First-principles data

an interstitial O2 molecule in amorphous In-Ga-Zn oxide (In:Ga:Zn = 1:1:2), at a site beside a void where it rests at charge 0 as a triplet O2 molecule, with O bonded to no metal, and O bonded to no metal; HSE06 (relaxed in HSE06) (remark: a learned potential made the glass; not checked against measurements, and a related check on crystals missed; one site in one model); transition level below conduction band (0/-2): 0.37 eV; transition level below conduction band (0/-1): 0.61 eV; transition level below conduction band (-1/-2): 0.12 eV
nitrogen incorporated in place of oxygen in a low-density amorphous InGaZnO₄ network (mass density 4.75 g/cm³), at an O site originally bonded to Ga at 1.84 Å, Ga at 2.02 Å, In at 2.25 Å, Zn at 2.35 Å; r2SCAN meta-GGA (remark: a learned potential made the glass; not checked against measurements, and a related check on crystals missed; a single hole may be bound too weakly; one site in one model); effective correlation energy U: 0.04 eV
bcc molybdenum, vacancy-mediated manganese diffusion on the molybdenum sublattice, path: the lowest for long-range travel; r2SCAN meta-GGA (remark: a rival form or path lies close; the same calculation in PBEsol missed its lab check); migration volume (positive if pressure raises the barrier): -0.7 Å³; slope of the migration barrier with tensile biaxial strain in the (110) plane (minimum over orientations): -40 meV/%; slope of the migration barrier with tensile biaxial strain in the (110) plane (maximum over orientations): 55 meV/%; slope of the migration barrier with tensile strain under uniaxial stress along [100] (minimum over orientations): -13 meV/%; slope of the migration barrier with tensile strain under uniaxial stress along [100] (maximum over orientations): 15 meV/%
SiH2(NMe2)2 adsorbed on bare Cu(111), coverage 1.14 per nm², intact; rev-vdW-DF2 (remark: the same calculation in r2SCAN+rVV10 missed its lab check); adsorption energy (negative if bound): -1.10 eV